Computed values

At the PET-MAD-S 1.6 (machine-learned potential) level, Cd2TeSe (Cm) (+3% uniaxial strain along [010], other dimensions held) shows an energy relative to the unstrained cell of 5.196 meV/atom and a uniaxial stress, positive in tension of 1.721 GPa.

At the SevenNet-l3i5 (machine-learned potential) level, LiAg2 (P2/m) (+1.5% uniaxial strain along [010]) shows an energy relative to the unstrained cell of 0.410 meV/atom and a uniaxial stress, positive in tension of 0.488 GPa.

At the PET-OMat-S (machine-learned potential) level, titanium orthosilicate (Cmmm, no. 65) ((010) plane strained biaxially by -1.5%) shows an energy relative to the unstrained cell of 10.07 meV/atom and a mean in-plane stress, positive in tension of -11.86 GPa.

At the MACE-MPA-0 (machine-learned potential) level, La2PbSnO6 (R-3) (+2.4% uniaxial strain along [11-20], other dimensions held) shows an energy relative to the unstrained cell of 5.133 meV/atom and a uniaxial stress, positive in tension of 4.033 GPa.

According to SevenNet-l3i5 (machine-learned potential), BaMn2Bi2 (I4/mmm, no. 139) ((100) plane strained biaxially by +2.4%) has an energy relative to the unstrained cell of 4.631 meV/atom and a mean in-plane stress, positive in tension of 1.083 GPa.

According to PET-OMat-S (machine-learned potential), Ga5PAs4 (R3m, no. 160) ((0001) plane strained biaxially by +1.5%) has an energy relative to the unstrained cell of 4.614 meV/atom and a mean in-plane stress, positive in tension of 2.059 GPa.

According to PBE+D3(BJ), In3GaTe2Se2 (P3m1, no. 156) (+0.8% uniaxial strain parallel to [11-20]) has an energy relative to the unstrained cell of 0.322 meV/atom and a uniaxial stress, positive in tension of 0.415 GPa.

According to GGA-PBEsol, Sr3HfTi2O9 (P4/mmm) (-1.6% biaxial strain in the (110) plane) has an energy relative to the unstrained cell of 7.882 meV/atom and a mean in-plane stress, positive in tension of -6.208 GPa.

According to RPBE, a sheet of Ga2SeS (-0.5% biaxial strain in its plane) has an energy relative to the unstrained cell of -0.147 meV/atom and a mean in-plane stress, positive in tension of -0.438 N/m.

At the GGA-PBEsol level, a sheet of bismuth tellurochloride (uniaxial strain εxx = +1.6%, x ∥ shortest lattice vector) shows an energy relative to the unstrained cell of 0.863 meV/atom and a uniaxial stress, positive in tension of 0.448 N/m.

According to MACE-MPA-0 (machine-learned potential), SrCaCo2O5 (Pmmm, no. 47) ((001) plane strained biaxially by -2.4%) has an energy relative to the unstrained cell of 11.31 meV/atom and a mean in-plane stress, positive in tension of -6.312 GPa.

According to GGA-PBE, Ga3AlP2As2 (Pm, no. 6) ((001) plane strained biaxially by -0.8%) has an energy relative to the unstrained cell of 1.446 meV/atom and a mean in-plane stress, positive in tension of -1.263 GPa.

According to MACE-MPA-0 (machine-learned potential), HfZr2GeO8 (I-4) (-1% biaxial strain in the (001) plane) has an energy relative to the unstrained cell of 3.212 meV/atom and a mean in-plane stress, positive in tension of -4.597 GPa.

At the GGA-PBE level, TaVN2 (P-6, no. 174) (+1.5% uniaxial strain parallel to [0001]) shows an energy relative to the unstrained cell of 3.938 meV/atom and a uniaxial stress, positive in tension of 8.309 GPa.

At the PET-OMAD-S (machine-learned potential) level, Sc2YInO6 (R3, no. 146) ((0001) plane strained biaxially by +0.5%) shows an energy relative to the unstrained cell of 0.562 meV/atom and a mean in-plane stress, positive in tension of 1.499 GPa.

At the SevenNet-0 (machine-learned potential) level, rock-salt tin telluride (Fm-3m, no. 225) ((001) plane strained biaxially by +3%) shows an energy relative to the unstrained cell of 20.20 meV/atom and a mean in-plane stress, positive in tension of 3.037 GPa.

According to PET-OMat-S (machine-learned potential), a sheet of Hf3Zr2S10 (uniaxial strain εxx = +1%, x ∥ shortest lattice vector) has an energy relative to the unstrained cell of 0.851 meV/atom and a uniaxial stress, positive in tension of 0.691 N/m.

At the SevenNet-0 (machine-learned potential) level, CrCl2 (Pnn2) (-2.4% biaxial strain in the (001) plane, other dimensions held) shows an energy relative to the unstrained cell of 3.807 meV/atom and a mean in-plane stress, positive in tension of -0.987 GPa.

According to PET-MAD-S 1.6 (machine-learned potential), tungsten diphosphide (Cmc21, no. 36) ([010]–[001] shear strain: +3.6%) has an energy relative to the unstrained cell of 7.511 meV/atom and a shear stress of 4.485 GPa.

At the GGA-PBEsol level, WSi3O8 (C2, no. 5) (+2% uniaxial strain parallel to [001]) shows an energy relative to the unstrained cell of 1.279 meV/atom and a uniaxial stress, positive in tension of 1.548 GPa.

According to PET-OMAD-S (machine-learned potential), corundum-type indium oxide ((0001) plane strained biaxially by +2%) has an energy relative to the unstrained cell of 8.944 meV/atom and a mean in-plane stress, positive in tension of 5.630 GPa.

At the PET-MAD-S 1.6 (machine-learned potential) level, scandium aluminate (R3m, no. 160) (-1% uniaxial strain parallel to [11-20]) shows an energy relative to the unstrained cell of 0.759 meV/atom and a uniaxial stress, positive in tension of -2.347 GPa.

According to LDA, RuWO5 (Amm2, no. 38) ((100) plane strained biaxially by -0.75%) (remark: doubtful: it includes the strain energy of another functional's geometry) has an energy relative to the unstrained cell of -0.851 meV/atom.

According to GFN1-xTB (tight binding), Ga4Al2P5As (Pmm2, no. 25) (-0.5% uniaxial strain parallel to [010]) has an energy relative to the unstrained cell of 0.168 meV/atom and a uniaxial stress, positive in tension of -0.490 GPa.